Ge–Te–Se glass (40 at.% Ge, 37 at.% Te and 23 at.% Se) by r2SCAN+rVV10 (remark: a learned potential made the glass; this method failed its lab check; its conductivities tend to be low) => thermal conductivity (Allen-Feldman, 100 K) 0.140 W m-1 K-1, thermal conductivity (Allen-Feldman, 150 K) 0.147 W m-1 K-1, thermal conductivity (Allen-Feldman, 200 K) 0.149 W m-1 K-1, thermal conductivity (Allen-Feldman, 250 K) 0.151 W m-1 K-1, thermal conductivity (Allen-Feldman, 400 K) 0.152 W m-1 K-1, thermal conductivity (Allen-Feldman, 500 K) 0.152 W m-1 K-1
Zr₀.₅₂Hf₀.₂₆Y₀.₂₂Ox glass by r2SCAN with HSE06's shift (remark: a learned potential made the glass) => calculated optical band gap (Tauc) 5.241 eV, index of refraction (n) for 633 nm light 2.119
Ag–Se glass (17 at.% Ag and 83 at.% Se) by r2SCAN+rVV10 (remark: a learned potential made the glass; this method failed its lab check; its conductivities tend to be low) => thermal conductivity (Allen-Feldman, 100 K) 0.156 W m-1 K-1, thermal conductivity (Allen-Feldman, 150 K) 0.164 W m-1 K-1, thermal conductivity (Allen-Feldman, 200 K) 0.167 W m-1 K-1, thermal conductivity (Allen-Feldman, 250 K) 0.168 W m-1 K-1, thermal conductivity (Allen-Feldman, 400 K) 0.170 W m-1 K-1, thermal conductivity (Allen-Feldman, 500 K) 0.170 W m-1 K-1
Hf₀.₆₁Nb₀.₃₉Ox glass by r2SCAN+rVV10 (remark: a learned potential made the glass) => harmonic heat capacity at 500 K 0.391 J g⁻¹ K⁻¹, harmonic heat capacity at 600 K 0.405 J g⁻¹ K⁻¹
Sn₀.₇₄Si₀.₁Al₀.₀₉W₀.₀₇Ox glass by r2SCAN+rVV10 (remark: a learned potential made the glass) => ρ 5.82 g/cm3
Ta₀.₅₄Zr₀.₃₃Bi₀.₁₃Ox glass by DFT-r2SCAN (remark: a learned potential made the glass) => εs 21.707
Al₀.₅₇Mg₀.₃₃Si₀.₁Ox glass by r2SCAN+rVV10 (remark: a learned potential made the glass) => ρ 3.00 g/cm3
amorphous B50Si50 oxide by r2SCAN+rVV10 (remark: a learned potential made the glass; the cells have voids) => average Born dynamical charge of boron 2.22 e, average Born dynamical charge of oxygen -1.55 e, average Born dynamical charge of silicon 3.21 e
InSiOx glass (In:Si = 76:24) by r2SCAN+rVV10 (remark: a learned potential made the glass) => harmonic heat capacity at 500 K 0.478 J g⁻¹ K⁻¹, harmonic heat capacity at 600 K 0.495 J g⁻¹ K⁻¹
amorphous As31Ge27S27Se15 by r2SCAN+rVV10 (remark: a learned potential made the glass) => ρ 4.017 g/cm3, elastic modulus (E) 25.303 GPa, mean coordination number (MCN) 2.847, bond length averaged over all bonds 2.382 Å, formation energy relative to the pure elements -0.096 eV/atom
Si–Te glass (19 at.% Si and 81 at.% Te) by r2SCAN+rVV10 (remark: a learned potential made the glass; this method failed its lab check; its conductivities tend to be low) => thermal conductivity (Allen-Feldman, 600 K) 0.115 W m-1 K-1
amorphous Zr69Hf24Al7 oxynitride with 50% N by r2SCAN+rVV10 (remark: a learned potential made the glass) => minimum thermal conductivity κ_min at 300 K from the Cahill model 1.0 W m-1 K-1, Cahill minimum lattice thermal conductivity κ_min at high temperature 1.2 W m-1 K-1, longitudinal sound velocity 5.85 km s⁻¹, transverse speed of sound 3.09 km s⁻¹
amorphous B69H24N7 at 2.274 g/cm³ by r2SCAN+rVV10 (remark: a learned potential made the glass) => elastic modulus (E) 292.752 GPa, mean coordination number (MCN) 5.777, bond length averaged over all bonds 1.752 Å, formation energy relative to the pure elements 0.040 eV/atom, pressure P 11.650 GPa
amorphous Zn75Si25 oxide by r2SCAN+rVV10 (remark: a learned potential made the glass) => ρ 4.59 g/cm3
Si–Se glass (37 at.% Si and 63 at.% Se) by r2SCAN+rVV10 (remark: a learned potential made the glass; this method failed its lab check; its conductivities tend to be low) => thermal conductivity (Allen-Feldman, 600 K) 0.181 W m-1 K-1
amorphous Fe42Co34B24 by DFT-r2SCAN (remark: a learned potential made the glass) => harmonic heat capacity at 100 K 0.225 J g⁻¹ K⁻¹, harmonic heat capacity at 150 K 0.326 J g⁻¹ K⁻¹, harmonic heat capacity at 200 K 0.390 J g⁻¹ K⁻¹, harmonic heat capacity at 250 K 0.431 J g⁻¹ K⁻¹, harmonic heat capacity at 300 K 0.458 J g⁻¹ K⁻¹, harmonic heat capacity at 400 K 0.490 J g⁻¹ K⁻¹